Task: estimate the DFT (r2SCAN) result for a neutral Co-on-Ru antisite in cubic CoRuMnSi (space group F-43m) (32-atom cell, from the pure elements).
Answer: formation energy E_f -0.08 eV

Task: estimate the DFT (r2SCAN) result for substitutional Cd on the Li site in cubic TiCu3LiTe4 (space group P-43m) (1 in 4).
Answer: total spin magnetic moment of the cell 1 Bohr magnetons and highest spin magnetic moment among all atomic sites 0.262 Bohr magnetons

Q: What does DFT (r2SCAN) give for SrAu2Cu (space group R-3m)?
A: The electronic density of states near the Fermi level (within about 0.4 eV) is 0.269 states/eV per atom.

Task: estimate the r2SCAN+SOC result for Cs2TlVSe4 (space group I-42m) (remark: doubtful).
Answer: hole eff. mass (directional harmonic avg.) 1.608 m₀

Q: What does rVV10 give for a sheet of Sb3AsS6 (space group Pmc21) (1 layer)?
A: The cleavage energy is 0.54 J/m2.

Task: estimate the DFT-PBEsol result for orthorhombic palladium diselenide (space group Pbca).
Answer: calculated highest occupied to lowest unoccupied eigenvalue gap 0.000 eV

Task: estimate the DFT-PBEsol result for the (110) surface plane of tetragonal Zn3TiSc2 (space group P4/mmm) (4.6 Å film).
Answer: surface formation energy 1.62 J/m2

Task: estimate the r2SCAN+D3(BJ)-ATM result for monoclinic Ga3Pt2Rh10La6As9 (space group P2) (far pair).
Answer: electronic density of states near the Fermi level (within about 0.4 eV) 0.627 states/eV per atom

Task: estimate the DFT (r2SCAN) result for triclinic W7TiO16 (space group P1).
Answer: average volume per atom 10.1 Å^3/atom

Q: What does TM give for a 2D form of monoclinic CuClI (space group C2/m) (1 layer) (remark: doubtful)?
A: The WF is 5.64 eV.

Task: estimate the DFT (r2SCAN) result for the (11-20) surface plane of hexagonal GaNiV (space group P-6m2) (4.1 Å film).
Answer: average distance from each atom to its closest neighbor 2.482 angstrom, slab thickness d between the centres of the outermost atoms 2.728 angstrom and minimum nearest-neighbour distance 2.468 angstrom

Task: estimate the rMS-RPBEl result for substitutional Ge on the B site in monoclinic AgBa2B2O6 (space group C2/m) (1 in 6) (remark: doubtful: it includes the strain energy of another functional's geometry).
Answer: ΔE_sub 1.98 eV

Q: What does DFT (r2SCAN) give for Ga6Al2N3As5 (space group P1)?
A: The lattice parameter a is 3.679 angstrom, the unit cell dimension b is 6.402 angstrom and the lattice parameter c is 12.17 angstrom.

Q: What does hybrid DFT (HSE06) give for Y2Sc12Se15S (space group P-4m2)?
A: The electronic density of states near the Fermi level (within about 0.4 eV) is 0.338 states/eV per atom.

Task: estimate the MS-B86bl result for substitutional Zn on the Fe site (site 2 of 3) in tetragonal Ni4CoFe5 (space group P4/mmm) (10% Zn).
Answer: electronic density of states near the Fermi level (within about 0.4 eV) 0.647 states/eV per atom, near-EF spin polarization -46.39 %, total spin magnetic moment of the cell 32.59 Bohr magnetons and highest spin magnetic moment among all atomic sites 2.752 Bohr magnetons

Q: What does DFT (r2SCAN) give for a neutral Sc vacancy in Y3ScIr4 (space group P4/mmm) (32-atom cell)?
A: The mean radial displacement of the defect's first coordination shell (positive outward) is -0.021 angstrom and the largest atomic shift in the host crystal is 0.133 angstrom.

Q: What does r2SCAN+rVV10 give for rhombohedral CoMgO3 (space group R-3) (remark: doubtful: it includes the strain energy of another functional's geometry)?
A: The heat of formation is -1.89 eV per atom.

Task: estimate the GFN1-xTB (tight binding) result for a neutral Nb monovacancy in hexagonal NbWS4 (space group P-6m2) (24-atom cell).
Answer: electronic density of states near the Fermi level (within about 0.4 eV) 0.493 states/eV per atom

Q: What does hybrid DFT (HSE06) give for the (010) surface plane of orthorhombic GaInAg2Sr (space group Imm2) (8.9 Å film) (remark: doubtful)?
A: The electronic density of states near the Fermi level (within about 0.2 eV) is 0.306 states/eV per atom.

Task: estimate the hybrid DFT (HSE06) result for a neutral Ni self-interstitial in tetragonal Al4NiIr3Y2 (space group P-4m2) (30-atom cell).
Answer: electronic density of states near the Fermi level (within about 0.4 eV) 0.405 states/eV per atom

Q: What does hybrid DFT (HSE06) give for the (11-20) surface plane of trigonal AlGa3PAs3 (space group P3m1) (5.9 Å film)?
A: The surface formation energy is 0.70 J/m2.

Task: estimate the DFT-PBEsol result for monoclinic CuNi (space group C2/m).
Answer: heat of formation 0.03 eV per atom

Q: What does MACE-MPA-0 (machine-learned potential) give for Co3Pd2 (space group P-6m2)?
A: The bulk modulus B0 is 179 GPa.

Q: What does hybrid DFT (HSE06) give for cubic Au4SrSb (space group F-43m)?
A: The electronic density of states near the Fermi level (within about 0.4 eV) is 0.282 states/eV per atom.

Q: What does hybrid DFT (HSE06) give for the (100) surface plane of orthorhombic CoAc4Cl5 (space group Immm) (4.0 Å film) (remark: doubtful: this k-mesh is coarse for a metal)?
A: The ionization energy is 2.71 eV.

Task: estimate the r2SCAN+D3(BJ) result for monoclinic ReMoS3Te (space group Pm).
Answer: lattice parameter a 5.594 angstrom, unit cell dimension b 3.220 angstrom, lattice parameter c 6.742 angstrom and angle β between the conventional lattice vectors a and c 104.2 deg

Q: What does DFT (r2SCAN) give for Na substituting for Ti (7-fold site) in Ti5Se4 (space group I4/m) (6.67% Na)?
A: The electronic density of states near the Fermi level (within about 0.4 eV) is 0.764 states/eV per atom.

Task: estimate the DFT-PBEsol result for the (010) surface plane of orthorhombic WNbTaSi6 (space group Fmm2) (8.0 Å film).
Answer: surface formation energy 2.31 J/m2

Task: estimate the DFT-PBEsol result for a neutral Hg monovacancy in orthorhombic SnHgSr (space group Cmc21) (24-atom cell, from the pure elements).
Answer: formation energy E_f 1.29 eV

Q: What does DFT-PBEsol give for the (001) surface of Cs2MnSnTe4 (space group Fddd) (19.0 Å film)?
A: The EA is 3.56 eV.

Task: estimate the DFT (r2SCAN) result for the (100) surface plane of tetragonal Sn2CdTe3 (space group I4/mmm) (6.6 Å film).
Answer: surface formation energy 0.44 J/m2

Q: What does DFT-PBEsol give for the (11-20) surface plane of hexagonal ZrHfB4 (space group P6/mmm) (6.3 Å film)?
A: The electronic density of states near the Fermi level (within about 0.2 eV) is 0.404 states/eV per atom.